With r2SCAN+rVV10 shifted to the HSE06 gap, we obtain for TlBi<sub>3</sub>O<sub>4</sub>Cl<sub>2</sub> [Amm2] a refractive index at long wavelengths of 2.31, an electronic permittivity of 5.33, a refractive index at 589 nm of 2.42, a birefringence at long wavelengths of 0.084, a birefringence at 589 nm of 0.073 and an onset of direct absorption at 1 per μm of 2.84 eV.
With r2SCAN shifted to the HSE06 gap, we obtain for RbBrO<sub>3</sub> [R3m] a refractive index at long wavelengths of 1.73, an electronic permittivity of 3.01, a refractive index at 589 nm of 1.76, a birefringence at long wavelengths of 0.209, a birefringence at 589 nm of 0.226 and a Abbe number of 37.
With r2SCAN shifted to the HSE06 gap, we obtain for Ca<sub>3</sub>GaAs<sub>3</sub> [Pnma] a refractive index at long wavelengths of 3.06, an electronic permittivity of 9.36, a refractive index at 589 nm of 3.51, a birefringence at long wavelengths of 0.071, a birefringence at 589 nm of 0.168 and an onset of direct absorption at 1 per μm of 1.31 eV.
Calculations on Li<sub>2</sub>AgHgF<sub>6</sub> [P1] with r2SCAN shifted to the HSE06 gap yield a refractive index at long wavelengths of 1.67, an electronic permittivity of 2.77, a refractive index at 589 nm of 1.72, a birefringence at long wavelengths of 0.155, a birefringence at 589 nm of 0.203 and a Abbe number of 12.
Calculations on Ag<sub>3</sub>Ga<sub>2</sub>AlSe<sub>6</sub> [I-4] with r2SCAN shifted to the HSE06 gap yield a refractive index at long wavelengths of 2.59, an electronic permittivity of 6.69, a refractive index at 589 nm of 2.89, a birefringence at long wavelengths of 0.045, a birefringence at 589 nm of 0.131 and an onset of direct absorption at 1 per μm of 1.84 eV.
With r2SCAN+rVV10 shifted to the HSE06 gap, we obtain for ordered NaInSe<sub>0.5</sub>S<sub>1.5</sub> [C2] a refractive index at long wavelengths of 2.14, an electronic permittivity of 4.59, a refractive index at 589 nm of 2.26, a birefringence at long wavelengths of 0.082, a birefringence at 589 nm of 0.078 and a Abbe number of 12.
Calculations on Tl<sub>2</sub>TeI<sub>2</sub>Cl<sub>4</sub> [I4/m] with r2SCAN+rVV10 shifted to the HSE06 gap yield a refractive index at long wavelengths of 2.44, an electronic permittivity of 5.97, a refractive index at 589 nm of 2.73, a birefringence at long wavelengths of 0.314, a birefringence at 589 nm of 0.645 and an onset of direct absorption at 1 per μm of 2.79 eV.
Calculations on wurtz-stannite Ag<sub>2</sub>CdSnS<sub>4</sub> with r2SCAN+rVV10 shifted to the HSE06 gap yield a refractive index at long wavelengths of 2.49, an electronic permittivity of 6.22, a refractive index at 589 nm of 2.67, a birefringence at long wavelengths of 0.075, a birefringence at 589 nm of 0.205 and an onset of direct absorption at 1 per μm of 1.53 eV.
Calculations on C<sub>4</sub>H<sub>8</sub>Br<sub>2</sub>CdO<sub>4</sub>Pb<sub>2</sub> [P-1] with r2SCAN+rVV10 shifted to the HSE06 gap yield a refractive index at long wavelengths of 1.88, an electronic permittivity of 3.53, a refractive index at 589 nm of 1.93, a birefringence at long wavelengths of 0.056, a birefringence at 589 nm of 0.062 and a Abbe number of 25.
Calculations on In<sub>2</sub>Sn<sub>2</sub>S<sub>5</sub> [C2/m] with r2SCAN+rVV10 shifted to the HSE06 gap yield a refractive index at long wavelengths of 2.87, an electronic permittivity of 8.22, a refractive index at 589 nm of 3.38, a birefringence at long wavelengths of 0.382, a birefringence at 589 nm of 0.942 and an onset of direct absorption at 1 per μm of 1.02 eV.
Calculations on RbKTiO3 [P21/m] with r2SCAN shifted to the HSE06 gap yield a refractive index at long wavelengths of 1.79, an electronic permittivity of 3.21, a refractive index at 589 nm of 1.82, a birefringence at long wavelengths of 0.068, a birefringence at 589 nm of 0.072 and a Abbe number of 37.
Calculations on Fr<sub>2</sub>RbYF<sub>6</sub> [Fm-3m] with r2SCAN shifted to the HSE06 gap yield a refractive index at long wavelengths of 1.50, an electronic permittivity of 2.26, a refractive index at 589 nm of 1.51, a Abbe number of 85, an onset of direct absorption at 1 per μm of 8.16 eV and a calculated onset above band gap of 0.09 eV.
Calculations on AcPdTaO<sub>6</sub> [P-31c] with r2SCAN shifted to the HSE06 gap yield a refractive index at long wavelengths of 2.20, an electronic permittivity of 4.84, a refractive index at 589 nm of 2.30, a birefringence at long wavelengths of 0.133, a birefringence at 589 nm of 0.163 and a Abbe number of 16.
Calculations on Cu<sub>2</sub>MgV<sub>2</sub>O<sub>8</sub> [P2<sub>1</sub>/c] with r2SCAN shifted to the HSE06 gap yield a refractive index at long wavelengths of 2.08, an electronic permittivity of 4.32, a refractive index at 589 nm of 2.15, a birefringence at long wavelengths of 0.072, a birefringence at 589 nm of 0.082 and a Abbe number of 19.
Calculations on CuCrZrS<sub>4</sub> [Cm] with r2SCAN shifted to the HSE06 gap yield a refractive index at long wavelengths of 3.04, an electronic permittivity of 9.23, a refractive index at 589 nm of 3.68, a birefringence at long wavelengths of 0.220, a birefringence at 589 nm of 0.229 and an onset of direct absorption at 1 per μm of 1.69 eV.
With r2SCAN shifted to the HSE06 gap, we obtain for RhNbO<sub>4</sub> [P2/c] a refractive index at long wavelengths of 2.68, an electronic permittivity of 7.17, a refractive index at 589 nm of 2.93, a birefringence at long wavelengths of 0.091, a birefringence at 589 nm of 0.142 and an onset of direct absorption at 1 per μm of 2.49 eV.
With r2SCAN+U shifted to the HSE06 gap, we obtain for KCe(SO<sub>4</sub>)<sub>2</sub>·H<sub>2</sub>O [P2<sub>1</sub>/c] a refractive index at long wavelengths of 1.56, an electronic permittivity of 2.43, a refractive index at 589 nm of 1.57, a birefringence at long wavelengths of 0.029, a birefringence at 589 nm of 0.030 and a Abbe number of 90. In experiments on it, the refractive index is 1.588 (single crystal, at 591 nm, middle principal value, 298 K).
Calculations on KCaI<sub>3</sub> [Cmcm] with r2SCAN shifted to the HSE06 gap + SOC yield a refractive index at long wavelengths of 1.88, an electronic permittivity of 3.53, a refractive index at 589 nm of 1.93, a birefringence at long wavelengths of 0.009, a birefringence at 589 nm of 0.010 and a Abbe number of 25.
With r2SCAN+rVV10 shifted to the HSE06 gap, we obtain for CsRbSiTe3 [C2/m] a refractive index at long wavelengths of 2.22, an electronic permittivity of 4.92, a refractive index at 589 nm of 2.41, a birefringence at long wavelengths of 0.158, a birefringence at 589 nm of 0.262 and an onset of direct absorption at 1 per μm of 2.17 eV.
Calculations on Tl<sub>2</sub>Pb<sub>2</sub>NpO<sub>6</sub> [C2/m] with r2SCAN shifted to the HSE06 gap yield a refractive index at long wavelengths of 2.29, an electronic permittivity of 5.24, a refractive index at 589 nm of 2.41, a birefringence at long wavelengths of 0.126, a birefringence at 589 nm of 0.148 and a Abbe number of 14.
Calculations on K<sub>2</sub>SnP<sub>2</sub>O<sub>7</sub> [P2<sub>1</sub>/c] with r2SCAN shifted to the HSE06 gap yield a refractive index at long wavelengths of 1.66, an electronic permittivity of 2.77, a refractive index at 589 nm of 1.69, a birefringence at long wavelengths of 0.025, a birefringence at 589 nm of 0.030 and a Abbe number of 37.
Calculations on K<sub>4</sub>In<sub>3</sub>RuO<sub>8</sub> [R-3m] with r2SCAN shifted to the HSE06 gap yield a refractive index at long wavelengths of 1.95, an electronic permittivity of 3.80, a refractive index at 589 nm of 2.02, a birefringence at long wavelengths of 0.139, a birefringence at 589 nm of 0.205 and an onset of direct absorption at 1 per μm of 2.26 eV.
With r2SCAN+U shifted to the HSE06 gap, we obtain for CrTaNbO<sub>6</sub> [P4<sub>2</sub>nm] a refractive index at long wavelengths of 2.56, an electronic permittivity of 6.57, a refractive index at 589 nm of 2.83, a birefringence at long wavelengths of 0.269, a birefringence at 589 nm of 0.902 and an onset of direct absorption at 1 per μm of 1.56 eV.
Calculations on Ta2Se9 [P-1] with r2SCAN+rVV10 shifted to the HSE06 gap yield a refractive index at long wavelengths of 3.09, an electronic permittivity of 9.53, a refractive index at 589 nm of 3.66, a birefringence at long wavelengths of 0.572, a birefringence at 589 nm of 1.880 and an onset of direct absorption at 1 per μm of 1.28 eV.
Calculations on V3SeI7 [P1] with r2SCAN+U+rVV10 shifted to the HSE06 gap yield a refractive index at long wavelengths of 2.65, an electronic permittivity of 7.02, a refractive index at 589 nm of 2.41, a birefringence at long wavelengths of 0.381, a birefringence at 589 nm of 0.379 and an onset of direct absorption at 1 per μm of 1.45 eV.
Calculations on NaPb<sub>2</sub>IO<sub>6</sub> [P2<sub>1</sub>/c] with r2SCAN shifted to the HSE06 gap yield a refractive index at long wavelengths of 2.11, an electronic permittivity of 4.44, a refractive index at 589 nm of 2.17, a birefringence at long wavelengths of 0.034, a birefringence at 589 nm of 0.036 and a Abbe number of 26.
With r2SCAN+rVV10 shifted to the HSE06 gap, we obtain for K2Ca2SbP [P4mm] a refractive index at long wavelengths of 2.40, an electronic permittivity of 5.76, a refractive index at 589 nm of 2.79, a birefringence at long wavelengths of 0.016, a birefringence at 589 nm of 0.020 and an onset of direct absorption at 1 per μm of 2.31 eV.
With r2SCAN shifted to the HSE06 gap, we obtain for BaTc<sub>2</sub>F<sub>11</sub> [I4/mcm] a refractive index at long wavelengths of 2.55, an electronic permittivity of 6.52, a refractive index at 589 nm of 1.43, a birefringence at long wavelengths of 1.497, a birefringence at 589 nm of 0.402 and an onset of direct absorption at 1 per μm of 0.64 eV.
Calculations on Ce<sub>2</sub>(CN<sub>2</sub>)NCl [Cmmm] with r2SCAN shifted to the HSE06 gap yield a refractive index at long wavelengths of 2.28, an electronic permittivity of 5.18, a refractive index at 589 nm of 2.84, a birefringence at long wavelengths of 0.041, a birefringence at 589 nm of 0.166 and an onset of direct absorption at 1 per μm of 2.16 eV.
With r2SCAN+rVV10 shifted to the HSE06 gap, we obtain for Cs<sub>2</sub>KUTe<sub>4</sub> [P2/m] a refractive index at long wavelengths of 2.52, an electronic permittivity of 6.36, a refractive index at 589 nm of 2.52, a birefringence at long wavelengths of 0.368, a birefringence at 589 nm of 0.528 and an onset of direct absorption at 1 per μm of 1.11 eV.
With r2SCAN+U shifted to the HSE06 gap, we obtain for MgFe<sub>2</sub>(PO<sub>4</sub>)<sub>2</sub> [P1] a refractive index at long wavelengths of 1.70, an electronic permittivity of 2.89, a refractive index at 589 nm of 1.72, a birefringence at long wavelengths of 0.017, a birefringence at 589 nm of 0.019 and a Abbe number of 53.
With r2SCAN+rVV10 shifted to the HSE06 gap, we obtain for B7H8O16Sm [P-1] a refractive index at long wavelengths of 1.57, an electronic permittivity of 2.47, a refractive index at 589 nm of 1.58, a birefringence at long wavelengths of 0.054, a birefringence at 589 nm of 0.055 and a Abbe number of 87.